Computed values

Calculations on the reaction O-H* + MoCl5 → O-MoCl4* + HCl at a full inhibitor layer of dichlorodimethylsilane (bound by SiMe2Cl2 + H* → SiC2H6Cl* + HCl; 2.8 per nm²) on amorphous SiO2 with 4.1×10¹⁴ OH/cm² (1.45 nm² cell) with rev-vdW-DF2//r2SCAN+rVV10 (remark: not checked against measurements; one patch of a glass that a learned potential made; the slab has a lower form) yield a saddle-point energy relative to the isolated reactants of 0.89 eV, a barrier height measured from the adsorbed state of 1.35 eV, an inhibitor-induced shift in transition-state energy (inhibited minus uninhibited surface, each at its best site) of 1.20 eV, an E(adsorbed products) − E(separated reactants) of 0.52 eV and a ΔE, separated reactants → separated products of 0.28 eV.
Calculations on the reaction [C6H13S]* + HfCp(NMe2)3 → NMe2* + [C6H13S]Hf(C5H5)(NMe2)2 (HfCp(NMe2)3 = (cyclopentadienyl)tris(dimethylamido)hafnium) at a full inhibitor layer of hexanethiol (bound by HexSH → C6H13S* + ½ H2; 6.1 per nm²) on clean Cu(111) surface (1.48 nm² cell) with r2SCAN+rVV10 (remark: not checked against measurements; a structure isn't fully relaxed; a surface atom is drawn up, over an unknown barrier; from a constrained structure, not a true saddle) yield a saddle-point energy relative to the isolated reactants of 3.47 eV and a barrier height measured from the adsorbed state of 3.97 eV.
With r2SCAN+rVV10, we obtain for the reaction Ru(EtCp)(dmpd) → C14H19Ru* + H* (by C-H scission; Ru(EtCp)(dmpd) = (2,4-dimethylpentadienyl)(ethylcyclopentadienyl)ruthenium) at a full inhibitor layer of bis(dimethylamino)dimethylsilane (bound by SiMe2(NMe2)2 → SiC6H17N2* + ½ H2; 1.9 per nm²), less one molecule per cell, on clean Ru(0001) surface (1.57 nm² cell) (remark: not checked against measurements; an unconfirmed saddle) a saddle-point energy relative to the isolated reactants of -0.92 eV, a barrier height measured from the adsorbed state of 0.46 eV and an inhibitor-induced shift in transition-state energy (inhibited minus uninhibited surface, each at its best site) of 0.73 eV.
With rev-vdW-DF2 on r2SCAN+rVV10 geometries, we obtain for the reaction Si-Si + H2 → Si-H + H-Si of one molecule with one Si-Si bond in a-Si:H with C_H = 10 at.% (simulation cell: H12Si108) (lowest found in a search over such bonds) (remark: barely checked against measurements; a learned potential made the glass; some cells of the glass have a lower form; probably about 0.2 eV too low, to judge by coupled cluster on molecules) a transition-state energy relative to the gas-phase molecule and pristine glass of 0.94 eV.
With r2SCAN+rVV10, we obtain for the reaction [C2H5O]* + HfCl4 → Cl* + [C2H5O]HfCl3 at a full inhibitor layer of ethanol (bound by EtOH → C2H5O* + ½ H2; 6.7 per nm²) on clean W(110) surface (1.48 nm² cell) (remark: not checked against measurements; a higher saddle may lie on the way; a lower path may exist; an unconfirmed saddle) a saddle-point energy relative to the isolated reactants of 1.37 eV and a barrier height measured from the adsorbed state of 1.79 eV.
Calculations on the reaction O-H* + HfCp2Me2 → O-Hf(C5H5)Me2* + CpH (HfCp2Me2 = bis(cyclopentadienyl)dimethylhafnium) at a full inhibitor layer of bis(dimethylamino)dimethylsilane (bound by SiMe2(NMe2)2 + H* → SiC4H12N* + C2H7N; 1.7 per nm²) on amorphous HfO2 with 6.7 OH per nm² (1.19 nm² cell) with ωB97M-V//r2SCAN+rVV10 (remark: not checked against measurements; from a constrained structure, not a true saddle; includes a rearrangement of the surface; one patch of a glass that a learned potential made; the true top may be higher) yield a saddle-point energy relative to the isolated reactants of 1.74 eV, a barrier height measured from the adsorbed state of 2.50 eV and an inhibitor-induced shift in transition-state energy (inhibited minus uninhibited surface, each at its best site) of 1.70 eV.
With HSE06-D3(BJ)//r2SCAN+rVV10, we obtain for the reaction MoCl5 → MoCl4* + Cl* at a full inhibitor layer of butylphosphonic acid (bound by BuPO3H2 + OH* → PC4H10O3* + H2O; 3.4 per nm²), less one molecule per cell, on amorphous TiO2 with 4.1×10¹⁴ OH/cm² (1.46 nm² cell) (remark: not checked against measurements; from a constrained structure, not a true saddle; one patch of a glass that a learned potential made; the reference layer relaxed to a lower form) a saddle-point energy relative to the isolated reactants of -0.16 eV, a barrier height measured from the adsorbed state of 1.15 eV and an inhibitor-induced shift in transition-state energy (inhibited minus uninhibited surface, each at its best site) of 1.41 eV.
Calculations on the reaction Ru(tmm)(CO)3 → Ru(tmm)(CO)2* + CO (Ru(tmm)(CO)3 = tricarbonyl(trimethylenemethane)ruthenium) at a full inhibitor layer of (dimethylamino)trimethylsilane (bound by SiMe3(NMe2) + H* → SiC3H9* + C2H7N; 2.0 per nm²), less one molecule per cell, on β-Si3N4(0001) with 6.0 OH and 6.0 NH per nm² (1.50 nm² cell) with optB88-vdW//r2SCAN+rVV10 (remark: not checked against measurements; an unconfirmed saddle; the slab has a lower form) yield a saddle-point energy relative to the isolated reactants of 0.71 eV, a barrier height measured from the adsorbed state of 1.55 eV and an inhibitor-induced shift in transition-state energy (inhibited minus uninhibited surface, each at its best site) of -0.23 eV.
With rev-vdW-DF2//r2SCAN+rVV10, we obtain for the reaction Hf(NMe2)4 → C8H23HfN4* + H* (by C-H scission; Hf(NMe2)4 = tetrakis(dimethylamido)hafnium) at a full inhibitor layer of bis(dimethylamino)dimethylsilane (bound by SiMe2(NMe2)2 → SiC6H17N2* + ½ H2; 2.0 per nm²), less one molecule per cell, on clean Mo(110) surface (1.54 nm² cell) (remark: not checked against measurements; an unconfirmed saddle; the inhibitors move aside, over an unknown barrier) a saddle-point energy relative to the isolated reactants of -0.44 eV, a barrier height measured from the adsorbed state of 0.60 eV and an inhibitor-induced shift in transition-state energy (inhibited minus uninhibited surface, each at its best site) of 2.38 eV.
Calculations on the reaction Ru(EtCp)2 → C14H17Ru* + H* (by C-H scission, on the surface's metal atoms; Ru(EtCp)2 = bis(ethylcyclopentadienyl)ruthenium) at a full inhibitor layer of bis(dimethylamino)dimethylsilane (bound by SiMe2(NMe2)2 → SiC4H12N* + C2H6N*; 1.1 per nm²) on bare (100) face of TiN (1.78 nm² cell) with r2SCAN+rVV10 (remark: not checked against measurements; from a constrained structure, not a true saddle) yield a saddle-point energy relative to the isolated reactants of 0.90 eV, a barrier height measured from the adsorbed state of 1.68 eV and an inhibitor-induced shift in transition-state energy (inhibited minus uninhibited surface, each at its best site) of 0.58 eV.
Calculations on the reaction Si-CH3 + H2O → Si-OH + CH4 of one molecule with one Si-CH3 bond in non-crystalline SiC hydrogenated to 42 at.% H (cell formula Si40C44H60) (at one 1.89 Å bond picked as typical, with the attacked Si bonded to 4 C, and the leaving C to 3 H and 1 Si at angles of 104°, 109° and 122° to the bond) with r2SCAN+rVV10 (remark: barely checked against measurements; the glass is a bond-switching model; probably about 0.2 eV too low, to judge by coupled cluster on molecules) yield a transition-state energy relative to the gas-phase molecule and pristine glass of 1.98 eV and a reaction barrier measured from the molecule's most stable state beside the bond of 2.41 eV.
Calculations on the reaction Hf-N + H2O → Hf-OH + H-N of one molecule with one Hf-N bond in amorphous Hf2Si2O5N2 network (at one 2.08 Å bond picked as typical, with the attacked Hf bonded to 5 O and 2 N, and the leaving N to 1 Si and 2 Hf at angles of 106° and 122° to the bond) with r2SCAN on r2SCAN+rVV10 geometries (remark: barely checked against measurements; a learned potential made the glass; other bonds change too; probably about 0.2 eV too low, to judge by coupled cluster on molecules; the search is unsure in glasses with a metal; the attacked bond doesn't fully break) yield a transition-state energy relative to the gas-phase molecule and pristine glass of 1.06 eV.
With PBE0-D3(BJ) on r2SCAN+rVV10 geometries, we obtain for the reaction Sc-O + H2O → Sc-OH + H-O of one molecule with one Sc-O bond in amorphous Sc2O3 network (at one 2.31 Å bond picked as typical, with the attacked Sc bonded to 7 O, and the leaving O to 4 Sc at angles of 90°, 100° and 132° to the bond) (remark: barely checked against measurements; a learned potential made the glass; other bonds change too; probably about 0.2 eV too low, to judge by coupled cluster on molecules; the search is unsure in glasses with a metal; a higher saddle may lie on the way) a transition-state energy relative to the gas-phase molecule and pristine glass of 1.54 eV.
Calculations on the reaction O-H* + MoCl5 → O-MoCl4* + HCl at a full inhibitor layer of aniline (bound by aniline + OH* → C6H6N* + H2O; 2.3 per nm²), less one molecule per cell, on hydroxylated monoclinic ZrO2 (-111) surface with a bridging OH density of 4.5 nm⁻² (1.33 nm² cell) with r2SCAN+rVV10 (remark: not checked against measurements; its electronic state is in doubt) yield a saddle-point energy relative to the isolated reactants of -2.01 eV, a barrier height measured from the adsorbed state of 0.68 eV and an inhibitor-induced shift in transition-state energy (inhibited minus uninhibited surface, each at its best site) of 0.08 eV.
With r2SCAN+rVV10, we obtain for the reaction Zr(NMe2)4 → Zr(NMe2)3* + NMe2* (with further changes of bonds; Zr(NMe2)4 = tetrakis(dimethylamido)zirconium) on Cu2O(100) with 5.6×10¹⁴ cm⁻² bridging OH (copper native oxide model) (1.43 nm² cell) (remark: this method missed its lab check on barriers; crowded by its periodic images; the saddle may be that of another motion) a saddle-point energy relative to the isolated reactants of -1.25 eV.
With optB88-vdW//r2SCAN+rVV10, we obtain for the reaction Mo(CO)6 → Mo(CO)5* + CO at a full inhibitor layer of pivalic acid (bound by tBuCOOH + OH* → C5H9O2* + H2O; 3.6 per nm²), less one molecule per cell, on amorphous Al2O3 with 7.2 OH per nm² (1.11 nm² cell) (remark: not checked against measurements; one patch of a glass that a learned potential made; the slab has a lower form) a saddle-point energy relative to the isolated reactants of 1.18 eV, a barrier height measured from the adsorbed state of 1.89 eV, an E(adsorbed products) − E(separated reactants) of 1.11 eV and a ΔE, separated reactants → separated products of 1.00 eV.